| crystal | symmetry | functional | mean interatomic distance between tellurium and its 2 nearest neighbouring atoms [Å] |
|---|---|---|---|
| ordered TiSnTe0.5S1.5Se2 | P1, #1 | r2SCAN meta-GGA | 2.683 |
| Sr2As2O2Te3 | C2/m, #12 | r2SCAN meta-GGA | 2.927 |